When Cs4GeSe4 (P-43n) (temperature: 300) is calculated with r2SCAN+rVV10, the lattice thermal conductivity along the most conductive direction at 300 K (BTE, r2SCAN) is 0.42 W/m-K, the mean κ_lat at 300 K with no phonon–isotope scattering (r2SCAN phonon BTE) is 0.43 W/m-K, the 4-phonon to total scattering rate ratio for heat-carrying modes (phonon BTE, r2SCAN, 300 K) is 7.1 %, the phonon mean free path at 50% cumulative lattice thermal conductivity at 300 K (BTE, r2SCAN) is 19.1 nm, the κ_lat along the a axis at 300 K from the phonon Boltzmann equation in r2SCAN is 0.42 W/m-K and the κL along b at 300 K (r2SCAN, phonon BTE) is 0.42 W/m-K.

We ran HSE06 on Mg3Zn9As8 (I212121) and found that its computed Eg is 1.31 eV.

When ZnIn3AsSe4 (P1) is calculated with r2SCAN, the ε∞ is 7.58.

When Rh6VO4(PO4)5 (C2) is calculated with HSE06, the computed Eg (direct) is 2.92 eV and the computed band gap including spin-orbit coupling is 2.86 eV.

We ran r2SCAN+rVV10 on LiBF4 (Cmcm) and found that its formation enthalpy is -3.20 eV per atom. Experimentally, LiBF4 (P3121) has a formation enthalpy of -3.1756 eV/atom (298 K).

When Cu3Ga (P63/mmc) is calculated with r2SCAN, the mass per unit volume is 8.91 g cm⁻³, the E_compound − E_competing phases is -4 meV atom⁻¹, the cohesive energy per atom is 3.74 eV per atom and the total density of states (TDOS) at EF is 0.30 per eV per atom.

We ran HSEsol on BiTiTaO6 (Pna21) and found that its formation enthalpy is -2.64 eV per atom.

When the (10-10) surface of BeHfO3 (R-3c) is calculated with r2SCAN, the E_surf is 1.58 J m-2.

When CoAuO2 (Pna21) is calculated with r2SCAN+U, the shear modulus G is 18 GPa and the Young's modulus is 51 GPa.

We ran r2SCAN on Ca3LaGe4 (Imm2) and found that its computed Eg is 0.00 eV.

When ZnHfO3 (R-3c) is calculated with r2SCAN, the mass per unit volume is 8.21 g cm⁻³, the E_compound − E_competing phases is 79 meV atom⁻¹ and the cohesive energy per atom is 6.13 eV per atom.

When the (100) surface plane of γ-AgI is calculated with r2SCAN+rVV10, the E_surf is 0.20 J m-2.

We ran r2SCAN+U on the (001) surface of CsNi2CoO6 (Cmcm) (no spin) (remark: may be polar) and found that its E_surf is 1.01 J m-2.

We ran r2SCAN on the (001) surface of Hf2Ta6MoSn3 (Cccm) and found that its workfunction is 3.86 eV.

When MgIn2GeN4 (Pc) is calculated with r2SCANh, the low-frequency dielectric constant is 10.1.

We ran HSE06 on γ-MnS (P63mc) and found that its computed Eg (direct) is 3.93 eV.